InAl5As3P3 (P3m1) / PBEsol+D3(BJ) / computed smallest direct gap 1.284 eV
MnCuSn (Pnma, No. 62) / DFT (PBEsol) / net moment 1.08 μB per atom
Pt3Cu3Ga2 (Pmmm) / optB86b-vdW (remark: doubtful: it includes the strain energy of another functional's geometry) / energy of formation -0.39 eV per atom
Mn3Fe3Co2Ni2 (P4mm), -2.25% biaxial strain in the (001) plane / MEAM (force field) / volume 11.4 Å³ per atom
CoRh4 (I4/m) / DFT (r2SCAN) / elastic constant C13 199.0 GPa / elastic constant C33 352.8 GPa / elastic constant C44 161.4 GPa / largest spin moment on one atom 2.243 μB / Poisson's ratio (Hill average) 0.300 / longitudinal speed of sound in a polycrystal 5.858 km/s
K₂ScTlCl₆ (R3, No. 146), ordered, space group R3, 30% unlike pairs / hybrid DFT (HSE06) / computed band gap 5.03 eV
C₆H₅NTe₃ (P2₁/m, No. 11), at 1 GPa / rVV10 / computed band gap 0.00 eV
carbon diselenide (P4₂/mnm, No. 136), at 3 GPa / r2SCAN+rVV10 / volume 23.8 Å³ per atom
Hf2Mn2N (Cmmm), on the lattice of Hf2Ti2N / DFT (PBEsol) / net moment 0.99 μB per atom
gamma′-TiNi₃ / DFT (r2SCAN) / density 8.145 g/cm³ / mean distance to the nearest neighbour 2.527 Å / lattice constant a 3.574 Å / shortest distance from Ni to another atom 2.527 Å
ZrNi₃Si₂ (C2/m, No. 12) / DFT (PBEsol) / energy of formation -0.83 eV per atom
CoNiW₂P₄ (P3̄m1, No. 164), at 1.5 GPa / AM05 / density of states within about 0.2 eV of the Fermi level 0.325 states/eV per atom
Y₂Ni₃AlGe₄ (P4̄m2, No. 115) / AM05 (remark: doubtful) / density of states within about 0.2 eV of the Fermi level 0.330 states/eV per atom
GeS (Imma), at 3 GPa / vdW-DF-cx / density of states within about 0.2 eV of the Fermi level 0.075 states/eV per atom
MgCd2Hg2Se5 (I-4m2), -0.8% biaxial strain in the (001) plane / DFT (r2SCAN) / volume 28.5 Å³ per atom
Cd₂Mg₃S₃Se₂ (Imm2, No. 44), +1.6% (010) biaxial strain, out-of-plane dimension fixed / BEEF-vdW / hole mass (harmonic mean over directions) 0.526 m_e